Ti4SbN2S [#187] | GGA-PBEsol | D(E) averaged from about 0.2 eV below to about 0.2 eV above E_F 0.533 states/eV per atom | shear modulus (VRH average) 87.93 GPa | VRH-averaged elastic modulus E 226.0 GPa | c11 265.0 GPa | c12 124.9 GPa | c13 128.4 GPa
Zr2HfN [Immm], on the lattice of Zr2TiN | HISS | D(E) averaged from about 0.2 eV below to about 0.2 eV above E_F 0.309 states/eV per atom | ⟨v_F⟩ 5.589 10⁵ m/s